First-principles data

transition-state theory on rev-vdW-DF2//r2SCAN+rVV10 run on β-Si3N4(0001) with 6.0 OH and 6.0 NH per nm², reaction O-H* + SiMe3(NMe2) → O-SiMe3* + HNMe2 (SiMe3(NMe2) = (dimethylamino)trimethylsilane), 1.50 nm² cell, gas at 10 Pa (remark: this method missed its lab check on sticking probabilities; a higher saddle may lie on the way; the saddle covers only part of the step; the slab has a lower form) finished: Arrhenius activation energy referenced to the adsorbed state at 250 °C = 0.79 eV, log10 of the first-order rate constant for reaction of the adsorbed species, in s⁻¹, at 250 °C = 3.1, log10 of the reverse rate constant in s⁻¹ at 250 °C = -0.9, log10 of the reaction probability at 250 °C = -6.5
r2SCAN run on cubic ruthenium monoaluminide (RuAl) (Pm-3m), hydrogen interstitial migration, highest saddle point along the three-dimensional migration path, H adjacent to 3 Ru and 2 Al finished: d_min(H-Ru) = 1.69 Å, d_min(H-Al) = 1.77 Å, distance between the H atom and the closest Al site of the perfect lattice = 1.55 Å, H jump distance = 1.20 Å
r2SCAN + Boltzmann transport run on L12 Al3Lu(111) roughened by 0.5 monolayer of its own atoms on random lattice sites, sample-averaged (N = 2), 120 Å² surface area per cell (remark: this method missed its lab check on pure metals) finished: fraction of drift momentum lost in surface scattering, 1 - p (0 if specular) = 0.852, surface-scattering contribution to the resistivity–thickness product per surface, thick-film limit = 18.70 μΩ cm nm
ωB97X-D3(BJ) run on gaseous Mo(iPrCp)H, name: hydrido(isopropylcyclopentadienyl)molybdenum (remark: a ground state's spin is unsure) finished: minimum center–ligand bond length r(Mo–C) = 2.121 Å, largest Mo–C separation between centre and ligand = 2.319 Å, molybdenum–hydrogen distance (centre to ligand) = 1.817 Å, H-Mo-iPrCp angle = 160 degrees
LAK on r2SCAN geometries run on amorphous indium gallium zinc oxide with an atomic ratio of In:Ga:Zn = 2:3:1, H on metal at interstitial H (charge -1) (remark: such values missed their lab check, which had only other elements; a learned potential made the glass; some sites include a lasting rearrangement of the glass; most sites probably have a lower form) finished: mean magnitude of the ²H quadrupolar coupling constant C_Q over 8 sites = 0.071 MHz, min. absolute ²H QCC (C_Q, 8 sites) = 0.032 MHz, largest absolute ²H quadrupole coupling constant C_Q among 8 sites = 0.100 MHz, site-to-site variation in the absolute ²H quadrupole coupling constant C_Q (1σ, 8 sites) = 0.022 MHz
ωB97M-V//ωB97X-D3(BJ) run on reaction GeBrI(g) + e⁻ → GeI(g) + Br⁻(g) (remark: not checked against measurements) finished: thermochemical onset at 0 K = 0.04 eV
ωB97M-V//ωB97X-D3(BJ) run on the gas-phase reaction Ru(C2H5)Cp(CO) + Si(NH2)4 → RuH(NHSi(NH2)3)(C2H5)Cp(CO), second reactant: a molecular model of an amino group; surface modeled: silicon nitride finished: κ_Eck at 100 °C for the highest-lying TS = 1.5, κ_Eck at 200 °C for the highest-lying TS = 1.3, κ_Eck at 300 °C for the highest-lying TS = 1.2, κ_Eck at 400 °C for the highest-lying TS = 1.1
RPBE//rev-vdW-DF2 run on RhI3_ads on rhodium (111) (remark: the same calculation in rev-vdW-DF2 missed its lab check) finished: chemisorption or physisorption energy (negative if bound) = -4.36 eV, E_form (ref. Rh(s), HI(g), H2(g)) = -3.63 eV
r2SCAN-D4//ωB97X-D3(BJ) run on process MoHF4(g) + e⁻ → MoHF3(g) + F⁺(g) + 2e⁻ (remark: not checked against measurements) finished: thermochemical onset at 0 K = 21.63 eV
rev-vdW-DF2//r2SCAN+rVV10 run on MoO2Cl2 adsorbed on bare rutile TiO2(110), coverage 0.87 per nm², reacted: split into MoO2Cl (on O and Ti) and Cl (on Ti), 1 Mo-Cl bond opened (remark: not checked against measurements; depends on the slab's thickness; other products may be lower) finished: adsorption energy of the reacted state relative to the gas-phase molecule (negative if exothermic) = -1.65 eV
RPBE//rev-vdW-DF2 run on reaction Al(C2H5)2* + TiCpCl3* → Al(C2H5)2Cl* + TiCpCl2* on Al-terminated Al3Ti(110) (remark: this method puts whole depositions too far uphill) finished: ΔE_rxn (species adsorbed separately) = -0.35 eV
HSE06-D3(BJ)//r2SCAN+rVV10 run on amorphous SiO2 with 4.1 OH per nm², carrying the product of O-H* + Mo(cht)(CO)3 → O-Mo(CO)3(cht·H)*, reaction Mo(CO)3(cht·H)* + H2 → MoH(CO)3(cht·H)* + H* (with that H on an atom that held the fragment), 1.45 nm² periodic slab model (remark: not checked against measurements; a product has no bond to the surface, and might desorb; one patch of a glass that a learned potential made; other bonds change too; the reference surface relaxed to a lower form; the slab has a lower form) finished: reaction energy from the separated reactants to the adsorbed products = -0.13 eV